calcium lanthanum yttrium telluride (CaLa₄Y₃Te₈) (R3̄m) by r2SCAN+rVV10 -> λ_dip (reflectance) 500 nm, reflectivity at the dip 10 %
Ti5H6 (Immm) by DFT-r2SCAN -> λ_dip (reflectance) 480 nm, reflectivity at the dip 49 %